First-principles data

With transition-state theory on r2SCAN+rVV10 (no better than guessing on published processes), we obtain for the initial uptake of tricarbonyl(cycloheptatriene)molybdenum after the inhibitor acetic acid (100 Pa; a full layer wherever it stays) on uncovered TiN(100) compared with amorphous SiO2 having an OH density of 4.1 nm⁻² (precursor partial pressure 10 Pa) (remark: this method missed its lab check on sticking probabilities; first steps on ideal surfaces, not a film's selectivity; one patch of a glass that a learned potential made; the slab has a lower form; this approach missed its lab check on selectivity; uptake on SiO2 may be too high; uptake on TiN(100) may be too low) a log₁₀ of the uptake selectivity ratio, TiN(100) over SiO2, at 150 °C of -32.4 and a log₁₀ of the uptake selectivity ratio, TiN(100) over SiO2, at 250 °C of -26.6.